compound	method	remark	result
elementary step NH$_2$N* + * → NH$_2$* + N* on Rh(111)	r2SCAN+rVV10//rev-vdW-DF2	the same calculation in rev-vdW-DF2 missed its lab check; the slab's lower magnetic state isn't used	activation energy from the adsorbed reactant 0.82 eV
the reaction SiHN(C(CH3)(NCH3))(CH3)* → SiN(C(CH3)(NCH3))(CH3)* + H* on Si-terminated CoSi2(111)	rev-vdW-DF2	this method missed its lab check	activation energy from the adsorbed reactant 1.06 eV
dissociation step *RuH(PF$_2$)$_2$(PF$_3$) → *RuH(PF$_2$)(PF$_3$) + *PF$_2$ on the (0001) facet of Ru	r2SCAN+rVV10//rev-vdW-DF2	the same calculation in rev-vdW-DF2 missed its lab check; an earlier saddle may be higher	activation energy from the adsorbed reactant 0.50 eV
elementary step C$_2$H$_4$* + * → CH$_2$CH* + H* on Mo(321)	RPBE//rev-vdW-DF2	-	activation energy from the adsorbed reactant 0.61 eV; E$_{TS}$ − E(gas-phase reactant) -0.18 eV
CO$_2$* dissociation to CO* + O* on Si-terminated PtSi(011) (cell axes ordered b < a < c)	rev-vdW-DF2	this method missed its lab check	activation energy from the adsorbed reactant 0.35 eV; E$_{TS}$ − E(gas-phase reactant) -0.14 eV
surface reaction cyclo[C(CHCH$_3$)CHCHCHCH](ads) → cyclo[C(CHCH$_2$)CHCHCHCH](ads) + H(ads) on Ir(111)	r2SCAN+rVV10//rev-vdW-DF2	the same calculation in rev-vdW-DF2 missed its lab check	activation energy from the adsorbed reactant 0.67 eV; E$_{TS}$ − E(gas-phase reactant) -3.59 eV
elementary step CH$_3$C(N)NH* + * → CH$_3$C(N)N* + H* on Co(0001)	rev-vdW-DF2	this method missed its lab check	activation energy from the adsorbed reactant 1.14 eV
the reaction SiBrI3* → SiBrI2* + I* on Si-terminated C54-TiSi2(111)	optB88-vdW//rev-vdW-DF2	the same calculation in rev-vdW-DF2 missed its lab check	activation energy from the adsorbed reactant 0.12 eV; E$_{TS}$ − E(gas-phase reactant) -0.72 eV